- BeRu$_{2}$Nb (space group Fm$\bar{3}$m): linear response in PBEsol electron-phonon coupling λ 0.39
- CuBe (space group Pm-3m): linear response in PBEsol electron-phonon coupling λ 0.32
- In$_{2}$IrBa (space group Cmcm): linear response in PBEsol electron-phonon coupling λ 0.41
- L12 ZnPt$_{3}$ (space group Pm$\bar{3}$m): linear response in r2SCAN electron-phonon coupling λ 0.55
- BaSn3 (space group P63/mmc): linear response in PBEsol electron-phonon coupling λ 0.61
- LaNiPt4 (space group P-6m2): linear response in PBEsol electron-phonon coupling λ 0.42
- Ga$_{2}$Tc$_{2}$LaB (space group P4/mmm): linear response in PBEsol electron-phonon coupling λ 0.32
- AlZnHf (space group Imma): linear response in PBEsol electron-phonon coupling λ 0.30
- Nb2RuH (space group I4/mcm): linear response in PBEsol electron-phonon coupling λ 1.04
- AlZn$_{2}$Li (space group Pmmn): linear response in PBEsol electron-phonon coupling λ 0.25
- Ca3Al2Si4 (space group P-3m1): linear response in PBEsol electron-phonon coupling λ 0.60
- Nb$_{3}$N$_{4}$ (space group P$\bar{6}$m2): linear response in PBEsol electron-phonon coupling λ 0.65
- Hg$_{2}$Ca (space group P6/mmm): linear response in PBEsol electron-phonon coupling λ 0.50
- Sn$_{2}$RhY (space group Cmcm): linear response in PBEsol electron-phonon coupling λ 0.48
- InAu$_{5}$Ac (space group I$\bar{4}$m2): linear response in PBEsol electron-phonon coupling λ 0.50
- GaBa$_{5}$ (space group P4/mmm): linear response in PBEsol electron-phonon coupling λ 1.15
- Tc$_{2}$BH (space group P6$_{3}$/mmc): linear response in r2SCAN electron-phonon coupling λ 0.25
- TaSiP (space group P4/nmm): linear response in PBEsol electron-phonon coupling λ 0.27
- Li2PdSb (space group F-43m): linear response in PBEsol electron-phonon coupling λ 0.41
- MoTiHfB$_{2}$ (space group Amm2): linear response in PBEsol electron-phonon coupling λ 0.45
- Hg$_{2}$Mg (space group I4/mmm): linear response in r2SCAN electron-phonon coupling λ 0.62
- SrRh3B2 (space group P6/mmm): linear response in r2SCAN electron-phonon coupling λ 0.15
- Ca$_{3}$NaN (space group P6$_{3}$/mmc): linear response in PBEsol electron-phonon coupling λ 0.16
- MoTaHf (space group Imma): linear response in PBEsol electron-phonon coupling λ 0.43
- BaPdSi (space group P213): linear response in PBEsol electron-phonon coupling λ 0.18
- PdAg2Au (space group P4/mmm): linear response in PBEsol electron-phonon coupling λ 0.11
- ZrY$_{2}$H$_{8}$ (space group R$\bar{3}$m): linear response in r2SCAN electron-phonon coupling λ 0.39
- AlGaSr$_{2}$Si$_{2}$ (space group Pmm2): linear response in PBEsol electron-phonon coupling λ 1.07
- LaIrAlSi (space group Cmcm): linear response in PBEsol electron-phonon coupling λ 0.76
- Ir$_{2}$KAs$_{2}$ (space group I4/mmm): linear response in PBEsol electron-phonon coupling λ 0.32
- ScZrZn2 (space group Fm-3m): linear response in PBEsol electron-phonon coupling λ 0.44
- ScBeSi (space group P-6m2): linear response in PBEsol electron-phonon coupling λ 0.28